First-principles data

V(In)^× in InGa3Te2Se2 (R3m, no. 160) (32 atoms/cell) was studied in r2SCAN+D3(BJ)-ATM (remark: doubtful: the moment doesn't fit the electron count, so bands are partly filled on this k-mesh), where its cell spin magnetic moment equals 0.704 Bohr magnetons and its largest on-site spin moment equals 0.148 Bohr magnetons. Sb(Sn) in MgTl2SnTe4 (I-42m, no. 121) (sublattice concentration 1/4) was studied in DD-r2SCANH, where its cell spin magnetic moment equals 1 Bohr magnetons and its largest on-site spin moment equals 0.153 Bohr magnetons. Within DFT (LDA), Cd substituting for Ag in KAgF6 (R-3m) (1 in 4) is found to have a cell spin magnetic moment of 3 Bohr magnetons and a largest on-site spin moment of 0.386 Bohr magnetons. In(Al) (next to 6 Al, 3 Co, 2 Ni and 3 Rh) in RhCoNiAl3 (P3m1, no. 156) (16.7% In doping) was studied in MS-B86bl (remark: doubtful), where its cell spin magnetic moment equals 2.883 Bohr magnetons. A vanadium dopant on a silicon site in 2H-SiC (P6_3mc, no. 186) (sublattice concentration 1/18) was studied in r2SCAN+SOC, where its cell spin magnetic moment equals 1 Bohr magnetons, its largest on-site spin moment equals 0.983 Bohr magnetons and its largest magnitude of the atomic orbital moment μ_L equals 0.019 Bohr magnetons. A Zn-for-B substitution in LiBaBO$_3$ (P2$_1$/c, no. 14) (site fraction 1/8) was studied in DFT-PBEsol, where its cell spin magnetic moment equals 1 Bohr magnetons and its largest on-site spin moment equals 0.249 Bohr magnetons. Within hybrid DFT (HSE06), C(N) in Mg4VN4 (P-43m, no. 215) (25% C doping) is found to have a cell spin magnetic moment of 0.000 Bohr magnetons and a largest on-site spin moment of 0.000 Bohr magnetons. Ta substituting for Al in monoclinic AlNbO4 (C2/m) (1 in 6) was studied in r2SCAN+rVV10, where its cell spin magnetic moment equals 2 Bohr magnetons and its largest on-site spin moment equals 0.384 Bohr magnetons.